r2SCAN gives AgHgGe2O6 (space group C2/c, no. 15) an energy above hull of 53 meV/atom, a cohesive energy of 3.96 eV/atom, a density of 6.56 g/cm³ and a formation energy with spin-orbit coupling of -1.149 eV/atom. r²SCAN+rVV10 predicts that Hg3Te2S (space group Cmc21, no. 36) has a shear modulus of 12.8 GPa, a Young's modulus of 35.3 GPa, a Poisson ratio of 0.38, a density of 7.84 g/cm³, a hydrostatic bulk modulus of 47.5 GPa and a universal anisotropy index of 0.40.